Simulation summary

Crystal, Space group, Functional, Density of states within about 0.4 eV of the Fermi level [states/eV per atom]
BaSrMg4, F-43m, M06-SX, 0.645